First-principles data

CrPt$_{4}$ (space group I4/m, No. 87), in the CrRh$_{4}$ lattice / PBEsol+DMFT / largest persistent d-electron local moment in the paramagnet: 1.715 Bohr magnetons / max. d-shell μ$_{inst}$: 2.660 Bohr magnetons / mass enhancement m*/m: 1.795
Ir$_{4}$AgGa$_{3}$ (space group P4/mmm, No. 123) / hybrid DFT (HSE06) (remark: doubtful) / average DOS within approximately ±0.2 eV of the Fermi level: 0.207 states/eV per atom
CdCr2VO6 (space group R3), +1% uniaxial strain along [11-20] / DFT (r2SCAN) / cell parameter along the c axis: 13.74 Å / ρ: 5.771 g/cm3 / longest O bond length in the first coordination shell: 2.155 Å / average transverse strain: -0.311 %
Ti$_{5}$Pd$_{2}$ (space group I4/mmm, No. 139) / EAM (force field) (remark: doubtful: it relaxed to a cell whose proportions differ from the given one's by over 8%; without LO-TO splitting) / highest Γ-point phonon frequency: 266 cm⁻¹
CrAs$_{2}$ (space group P$\bar{6}$m2, No. 187) / DFT (r2SCAN) / ρ: 6.519 g/cm3 / mean nearest-neighbour distance: 2.400 Å / lattice parameter a: 3.351 Å / cell parameter along the c axis: 5.285 Å / average distance from the As site to its first coordination shell: 2.400 Å
Li$_{2}$YScTe$_{4}$ (space group P2/m, No. 10) / DFT (LDA) / shear sound speed (polycrystalline): 2.212 km/s / Debye temperature from elastic constants: 248.7 K
Ca4P2ClI (space group R-3m) / vdW-DF3-opt2 (remark: doubtful: it includes the strain energy of another functional's geometry) / E$_{f}$: -1.71 eV/atom
Ag$_{7}$Pd$_{2}$Sn$_{2}$Sb (space group P$\bar{3}$m1, No. 164), under an applied pressure of 12 GPa / SevenNet-l3i5 (machine-learned potential) / atomic volume: 17.1 A^3/atom
ordered Y$_{3}$Sc$_{0.5}$In$_{0.5}$N$_{4}$ (space group P2/m, No. 10), +1.6% [100] uniaxial strain, lateral dimensions fixed / DFT (r2SCAN) / m$_{h}$* (harmonic average over directions): 0.488 m0 / strain energy: 3.395 meV atom⁻¹ / σ (uniaxial, tension positive): 5.111 GPa
In$_{2}$B$_{2}$N$_{3}$As (space group R3m, No. 160) / PET-OMAD-S (machine-learned potential) / atomic volume: 12.7 A^3/atom
YOCl (space group R$\bar{3}$m, No. 166) / r2SCAN+D3(BJ) / elastic stiffness coefficient c$_{13}$: 14.87 GPa / elastic stiffness coefficient c$_{33}$: 39.64 GPa / elastic stiffness coefficient c$_{44}$: 9.37 GPa / ν (Hill average): 0.277
PtTa$_{2}$O$_{6}$ (space group P4$_{2}$/mnm, No. 136) / WC (remark: doubtful: it includes the strain energy of another functional's geometry) / E$_{f}$: -2.10 eV/atom
CsLaCdSe3 (space group Cmcm) / PET-OMat-S (machine-learned potential) (remark: without LO-TO splitting) / highest Γ-point phonon frequency: 191 cm⁻¹
AgAu2AsS4 (space group Pmn21) / MACE-MPA-0 (machine-learned potential) / atomic volume: 24.3 A^3/atom
SmNiRuGe$_{2}$ (space group I$\bar{4}$m2, No. 119), under an applied pressure of 4.5 GPa / DFT-PBEsol / atomic volume: 16.4 A^3/atom
VRh$_{8}$ (space group I4/mmm, No. 139) / PET-OMat-S (machine-learned potential) / E$_{f}$: -0.18 eV/atom
Zr$_{2}$NiAu$_{3}$ (space group P4mm, No. 99) / MACE-MPA-0 (machine-learned potential) / bulk elastic modulus: 154 GPa
C$_{7}$H$_{6}$ClNO$_{2}$ (space group P$\bar{1}$, No. 2), under an applied pressure of 3 GPa / DFT (r2SCAN) / m$_{h}$* (harmonic average over directions): 3.063 m0
Zr5CdPb3 (space group P63/mcm), +1% biaxial strain in the (0001) plane / DFT-PBEsol / atomic volume: 22.3 A^3/atom
PdAgZnAl (space group F$\bar{4}$3m, No. 216) / PET-OMat-S (machine-learned potential) / bulk elastic modulus: 120 GPa
Hf5Bi4 (space group I4/m) / BEEF-vdW / average DOS within approximately ±0.2 eV of the Fermi level: 1.058 states/eV per atom
ZrTi$_{5}$AlP$_{2}$ (space group Amm2, No. 38) / r2SCAN+SOC (remark: doubtful: it includes the strain energy of another functional's geometry) / E$_{f}$: -0.75 eV/atom
In$_{2}$Al$_{3}$BN$_{6}$ (space group R3, No. 146) / hybrid DFT (HSE06) / theoretical minimum direct energy gap: 2.769 eV
monoclinic Cd2Al2SiGeO8F2 (space group C2, #5) / SevenNet-0+D3(BJ) (machine-learned potential) / Hill-averaged shear modulus G$_{H}$: 55.21 GPa / VRH Young's modulus: 144.3 GPa / ν (Hill average): 0.307 / polycrystalline longitudinal sound velocity: 6.227 km/s / shear sound speed (polycrystalline): 3.285 km/s / Debye temperature from elastic constants: 490.7 K
Zr$_{5}$NbC$_{5}$ (space group C2/m, No. 12) / PET-OMAD-S (machine-learned potential) / atomic volume: 13.5 A^3/atom
Mg$_{7}$S$_{3}$Te$_{4}$ (space group R3m, No. 160) / SevenNet-0 (machine-learned potential) / min. optical phonon freq. at Γ (imag. as negative): 24.55 cm⁻¹
alpha-Ta$_{2}$C (space group P$\bar{3}$m1, No. 164), -3% (10$\bar{1}$0) biaxial strain / SCAN (remark: doubtful) / mean Fermi speed: 4.438 10⁵ m/s
ordered InP$_{0.2}$As$_{0.8}$ (space group Imm2, No. 44) / DFT-PBEsol / min. optical phonon freq. at Γ (imag. as negative): 42.41 cm⁻¹
H$_{4}$GeNBr$_{3}$ (space group R3, No. 146) / SevenNet-0+D3(BJ) (machine-learned potential) / min. optical phonon freq. at Γ (imag. as negative): 35.86 cm⁻¹
PbNiBiF (space group P4/nmm, No. 129), -0.75% strain applied along the [001] axis / DFT-PBEsol (remark: doubtful: the k-mesh, or the interpolation on it, may be too coarse) / average DOS within approximately ±0.2 eV of the Fermi level: 0.639 states/eV per atom
LaGa2 (space group P6/mmm), +2% uniaxial strain along [1-100] / DFT-PBEsol / theoretical E$_{g}$: 0.00 eV; vs measured: unstrained LaGa2 (P6/mmm): band gap 0 eV (a metal, no gap)
Mo$_{3}$S$_{4}$Se$_{2}$ (space group Cm, No. 8) / M05-2X / theoretical E$_{g}$: 3.62 eV